{"formula": "hydroxylated β-Ga2O3(010), with 5.8 terminal OH and 5.8 bridging OH per nm²", "case": "Si atom (in C3H9Si; bonded to 3 C, and to O of the surface) of the adsorbed product of the step O-H* + SiMe3(NMe2) → O-SiMe3* + HNMe2, coverage 0.73 per nm²", "xc": "PBEsol ΔSCF on r²SCAN+rVV10 geometries", "remark": "its lab check passed, but had no case like this; the product may have lower forms", "Si 2p3/2 BE (vs. E_vac of the adsorbate-free surface, one-point calibration to experiment) [eV]": 105.37}
{"formula": "(101) face of alpha-cristobalite SiO2 with 2.4 O-bound trimethylsilyl groups and 2.4 OH groups per square nanometre", "case": "surface Si atom (bonded to O and 2 C, and to O of the adsorbate; 1.3 Å below the adsorbate-free surface's top heavy atom) beside reacted hexafluoroacetylacetone (enol) (turned into C6H5F6O2 (with CH3 from the slab, on Si)), coverage 0.61 per nm²", "xc": "r²SCAN ΔSCF on r²SCAN+rVV10 geometries", "remark": "its lab check passed, but had no case like this; one of several forms of this termination; other products may be lower", "Si 2p3/2 BE (vs. E_vac of the adsorbate-free surface, one-point calibration to experiment) [eV]": 106.60, "Si 2p3/2 BE shift from the substrate signal [eV]": -1.24, "initial-state component of the Si 2p3/2 binding energy shift with respect to the substrate line [eV]": -0.98, "core-hole screening contribution to the Si 2p3/2 BE shift relative to the substrate signal [eV]": -0.26}
{"formula": "hydroxylated monoclinic ZrO2(-111), with 4.5 bridging OH per nm²", "case": "Si atom (in C4H12NSi; bonded to 2 H and N, and to O of the surface) of the adsorbed product of the step O-H* + SiH2(NEt2)2 → O-SiH2(NEt2)* + HNEt2, coverage 0.75 per nm²", "xc": "PBEsol ΔSCF on r²SCAN+rVV10 geometries", "remark": "its lab check passed, but had no case like this; the product may have lower forms", "Si 2p3/2 BE (vs. E_vac of the adsorbate-free surface, one-point calibration to experiment) [eV]": 106.01}
{"formula": "Si0.5Ge0.5(100)-(2×1), with one H on each dimer atom", "case": "surface Si atom (bonded to Si and 2 Ge, and to O of the adsorbate; 0.1 Å below the adsorbate-free surface's top heavy atom) beside reacted CF3COOH (turned into C2H2F3O2 (with H from the slab, on Si)), coverage 0.82 per nm²", "xc": "PBEsol ΔSCF on r²SCAN+rVV10 geometries", "remark": "one random arrangement of the alloy; other products may be lower", "Si 2p3/2 BE (vs. E_vac of the adsorbate-free surface, one-point calibration to experiment) [eV]": 104.90, "Si 2p3/2 BE shift from the substrate signal [eV]": 0.82}
{"formula": "pristine p(2×2)-reconstructed Si(100) with buckled dimers", "case": "surface Si atom (bonded to 3 Si, and to O of the adsorbate; 0.4 Å below the adsorbate-free surface's top heavy atom) beside reacted AlMe2(OiPr) (split into C4H10AlO (on Si) and CH3 (on Si)), coverage 0.85 per nm²", "xc": "PBEsol ΔSCF on r²SCAN+rVV10 geometries", "remark": "its lab check passed, but had no case like this; other products may be lower", "Si 2p3/2 BE (vs. E_vac of the adsorbate-free surface, one-point calibration to experiment) [eV]": 105.23, "Si 2p3/2 BE shift from the substrate signal [eV]": 0.89}
{"formula": "non-crystalline Al2O3 carrying 7.2 OH per nm² of surface", "case": "Si atom (bonded to 2 N and 2 C) of intact adsorbed SiMe2(NMe2)2, coverage 0.90 per nm²", "xc": "HSE06 ΔSCF on r²SCAN+rVV10 geometries", "remark": "its lab check passed, but had no case like this; one small patch, and a learned potential made the glass; the surface is metastable, as it has a lower form", "Si 2p3/2 BE (vs. E_vac of the adsorbate-free surface, one-point calibration to experiment) [eV]": 106.99}
{"formula": "bare, unpassivated (110) RuAl", "case": "Si atom (bonded to H and 3 N) of intact adsorbed SiH(NMe2)3, coverage 1.00 per nm²", "xc": "r²SCAN ΔSCF on r²SCAN+rVV10 geometries", "remark": "its lab check passed, but had no case like this; at best metastable, as a reacted form is lower; the hole is probably overscreened in this small cell", "binding energy Eb of the silicon 2p3/2 level with respect to the Fermi energy after calibration to one experimental line [eV]": 101.93}
{"formula": "hydroxyl-covered monoclinic HfO2(-111) with OH densities of 2.3 nm⁻² (terminal) and 2.3 nm⁻² (bridging)", "case": "Si atom (bonded to H and 3 N) of intact adsorbed SiH(NMe2)3, coverage 0.76 per nm²", "xc": "r²SCAN ΔSCF on r²SCAN+rVV10 geometries", "remark": "its lab check passed, but had no case like this", "Si 2p3/2 BE (vs. E_vac of the adsorbate-free surface, one-point calibration to experiment) [eV]": 106.53}
{"formula": "clean Ru(0001)", "case": "Si atom (in ClSi; bonded to Cl, and to 3 Ru of the surface) of reacted Si2Cl6 (split into ClSi (on Ru), 3 × Cl (on Ru) and Cl2Si (on Ru)), coverage 0.99 per nm²", "xc": "PBEsol ΔSCF on r²SCAN+rVV10 geometries", "remark": "its lab check passed, but had no case like this; other products may be lower", "binding energy Eb of the silicon 2p3/2 level with respect to the Fermi energy after calibration to one experimental line [eV]": 99.97}
{"formula": "clean CoSi2(111) surface with Si–Co–Si trilayer termination", "case": "surface Si atom (bonded to 3 Co and Si, and to N of the adsorbate; 0.3 Å above the adsorbate-free surface's top heavy atom; one of 2 alike) beside reacted Ta(NMe2)5 (split into C8H24N4Ta (on Co and Si) and C2H6N (on Si)), coverage 0.91 per nm²", "xc": "RPBE ΔSCF on r²SCAN+rVV10 geometries", "remark": "its lab check passed, but had no case like this; other products may be lower", "binding energy Eb of the silicon 2p3/2 level with respect to the Fermi energy after calibration to one experimental line [eV]": 99.55, "Si 2p3/2 BE shift from the substrate signal [eV]": 0.05}
{"formula": "clean NiSi(010) surface (indexed in Pnma with b as the shortest axis)", "case": "surface Si atom (bonded to 4 Ni and Si, and to N of the adsorbate; level with the adsorbate-free surface's top heavy atom) beside intact adsorbed NO, coverage 0.89 per nm²", "xc": "r²SCAN ΔSCF on r²SCAN+rVV10 geometries", "remark": "its lab check passed, but had no case like this; the thin slab distorts; the surface is metastable, as it has a lower form; at best metastable, as a reacted form is lower", "binding energy Eb of the silicon 2p3/2 level with respect to the Fermi energy after calibration to one experimental line [eV]": 99.56, "Si 2p3/2 BE shift from the substrate signal [eV]": -0.01, "initial-state component of the Si 2p3/2 binding energy shift with respect to the substrate line [eV]": -0.16, "core-hole screening contribution to the Si 2p3/2 BE shift relative to the substrate signal [eV]": 0.15}
{"formula": "bare, unpassivated (10-10) GaN", "case": "Si atom (in C4H12NSi; bonded to 2 C and N, and to N of the surface) of reacted SiMe3(NMe2) (split into C4H12NSi (on Ga and N) and CH3 (on Ga)), coverage 1.01 per nm²", "xc": "PBEsol ΔSCF on r²SCAN+rVV10 geometries", "remark": "its lab check passed, but had no case like this; other products may be lower", "Si 2p3/2 BE (vs. E_vac of the adsorbate-free surface, one-point calibration to experiment) [eV]": 106.37}
{"formula": "Si3N4 (amorphous, 4.3 NH2 + 4.3 NH per nm²)", "case": "surface Si atom (bonded to 4 N, and to O of the adsorbate; 1.7 Å below the adsorbate-free surface's top heavy atom) beside intact adsorbed Hf(OMe)4, coverage 0.86 per nm²", "xc": "HSE06 ΔSCF on r²SCAN+rVV10 geometries", "remark": "its lab check passed, but had no case like this; one small patch, and a learned potential made the glass; the surface is metastable, as it has a lower form", "Si 2p3/2 BE (vs. E_vac of the adsorbate-free surface, one-point calibration to experiment) [eV]": 105.69, "Si 2p3/2 BE shift from the substrate signal [eV]": 0.42}
{"formula": "amorphous Si2N2O with 1.7 NH2, 3.4 OH and 3.4 NH per nm²", "case": "surface Si atom (bonded to 4 N; 2.6 Å below the surface's top heavy atom)", "xc": "HSE06 ΔSCF on r²SCAN+rVV10 geometries", "remark": "its lab check passed, but had no case like this; one small patch, and a learned potential made the glass; the surface is metastable, as it has a lower form", "vacuum-referenced Si 2p3/2 core-level binding energy calibrated against one experimental peak [eV]": 106.66, "Si 2p3/2 BE shift from the substrate signal [eV]": -0.04}
{"formula": "bare, unpassivated (100) TiN", "case": "Si atom (in Cl3Si; bonded to 3 Cl, and to Ti of the surface) of reacted SiCl4 (split into Cl3Si (on Ti) and Cl (on Ti)), coverage 0.86 per nm²", "xc": "RPBE ΔSCF on r²SCAN+rVV10 geometries", "remark": "its lab check passed, but had no case like this; other products may be lower", "binding energy Eb of the silicon 2p3/2 level with respect to the Fermi energy after calibration to one experimental line [eV]": 101.81}
{"formula": "clean Rh(111)", "case": "Si atom (bonded to N and 3 C) of intact adsorbed SiMe3(NMe2), coverage 1.01 per nm²", "xc": "RPBE ΔSCF on r²SCAN+rVV10 geometries", "remark": "its lab check passed, but had no case like this; the hole is probably overscreened in this small cell", "binding energy Eb of the silicon 2p3/2 level with respect to the Fermi energy after calibration to one experimental line [eV]": 100.98}
{"formula": "bare Mo(110)", "case": "Si atom (in C3H9Si; bonded to 3 C, and to 3 Mo of the surface) of reacted SiMe3Cl (split into C3H9Si (on Mo) and Cl (on Mo)), coverage 0.89 per nm²", "xc": "PBEsol ΔSCF on r²SCAN+rVV10 geometries", "remark": "its lab check passed, but had no case like this; other products may be lower", "binding energy Eb of the silicon 2p3/2 level with respect to the Fermi energy after calibration to one experimental line [eV]": 99.89}
{"formula": "p(2×2)-O/Ir(111) (0.25 ML, fcc hollow)", "case": "Si atom (in C3H9Si; bonded to 3 C, and to O of the surface) of reacted SiHMe3 (split into C3H9Si (on O) and H (on O)), coverage 0.98 per nm²", "xc": "RPBE ΔSCF on r²SCAN+rVV10 geometries", "remark": "its lab check passed, but had no case like this; other products may be lower", "binding energy Eb of the silicon 2p3/2 level with respect to the Fermi energy after calibration to one experimental line [eV]": 100.84}
{"formula": "gaseous silanol (SiH3(OH))", "case": "Si atom (bonded to 3 H and O), isolated molecule", "xc": "RPBE ΔSCF on r²SCAN+rVV10 geometries", "vacuum-referenced Si 2p3/2 core-level binding energy calibrated against one experimental peak [eV]": 107.59, "XPS chemical shift of Si 2p3/2 vs. Si bonded to 4 H in SiH4(g) [eV]": 0.48}
{"formula": "hydroxyl-terminated wurtzite ZnO(0001) with bridging OH at a surface density of 5.6 nm⁻²", "case": "Si atom (in C3H9Si; bonded to 3 C, and to O of the surface) of the adsorbed product of the step O-H* + SiMe3(NMe2) → O-SiMe3* + HNMe2, coverage 0.92 per nm²", "xc": "r²SCAN ΔSCF on r²SCAN+rVV10 geometries", "remark": "its lab check passed, but had no case like this; the slab has an unscreened polarization field; the slab's own field lowers the top's lines by roughly 0.2 eV against the substrate's; the product may have lower forms", "Si 2p3/2 BE (vs. E_vac of the adsorbate-free surface, one-point calibration to experiment) [eV]": 104.18}
{"formula": "clean amorphous InGaZnO4 surface", "case": "Si atom (bonded to H and 3 C) of intact adsorbed SiHMe3, coverage 0.86 per nm²", "xc": "HSE06 ΔSCF on r²SCAN+rVV10 geometries", "remark": "its lab check passed, but had no case like this; one small patch, and a learned potential made the glass; at best metastable, as a reacted form is lower", "Si 2p3/2 BE (vs. E_vac of the adsorbate-free surface, one-point calibration to experiment) [eV]": 106.73}
{"formula": "bare 4H-SiC(11-20)", "xc": "r²SCAN ΔSCF on r²SCAN+rVV10 geometries", "Si 2p3/2 core-electron binding energy (CEBE) in the slab interior at ~5 Å depth, referred to vacuum and anchored to one measured line [eV]": 105.53, "C 1s core-electron binding energy (CEBE) in the slab interior at ~5 Å depth, referred to vacuum and anchored to one measured line [eV]": 287.81}
{"formula": "bare C54-TiSi2(001)", "case": "surface Si atom (bonded to 2 Si and 3 Ti, and to O of the adsorbate; 0.1 Å below the adsorbate-free surface's top heavy atom) beside reacted H2O2 (split into OH (on Ti) and OH (on Si and Ti)), coverage 0.64 per nm²", "xc": "r²SCAN ΔSCF on r²SCAN+rVV10 geometries", "remark": "its lab check passed, but had no case like this; the thin slab distorts; the surface is metastable, as it has a lower form; other products may be lower", "binding energy Eb of the silicon 2p3/2 level with respect to the Fermi energy after calibration to one experimental line [eV]": 99.98, "Si 2p3/2 BE shift from the substrate signal [eV]": 1.01, "initial-state component of the Si 2p3/2 binding energy shift with respect to the substrate line [eV]": 0.93, "core-hole screening contribution to the Si 2p3/2 BE shift relative to the substrate signal [eV]": 0.08}
{"formula": "gaseous bis(tert-butylamino)silane (SiH2(NHtBu)2)", "case": "Si atom (bonded to 2 H and 2 N), isolated molecule", "xc": "PBEsol ΔSCF on r²SCAN+rVV10 geometries", "vacuum-referenced Si 2p3/2 core-level binding energy calibrated against one experimental peak [eV]": 106.21, "XPS chemical shift of Si 2p3/2 vs. Si bonded to 4 H in SiH4(g) [eV]": -0.89}
{"formula": "pristine p(2×2)-reconstructed Ge(100) with buckled dimers", "case": "Si atom (in H8NSi3; bonded to 3 H and N; Si-N 1.72 Å) of reacted trisilylamine (split into H8NSi3 (on Ge) and H (on Ge)), coverage 0.78 per nm²", "xc": "PBEsol ΔSCF on r²SCAN+rVV10 geometries", "remark": "its lab check passed, but had no case like this; other products may be lower", "Si 2p3/2 BE (vs. E_vac of the adsorbate-free surface, one-point calibration to experiment) [eV]": 106.01}